DFT results

| formula | case | functional | remark | ¹⁷O quadrupolar coupling constant C_Q [MHz] |
|---|---|---|---|---|
| amorphous InGaZnO4 quenched at 270 K/ps | O atom (bonded to 3 In and 1 Ga; 3.36 Å from the defect) at an O vacancy (charge 0; the missing O was bonded to 2 In and 1 Ga; nearest metals Ga at 1.7 Å, In at 2.0 Å, In at 2.5 Å, Zn at 2.9 Å and In at 3.0 Å) | LAK on r2SCAN geometries | such values missed their lab check; a learned potential made the glass | 1.86 |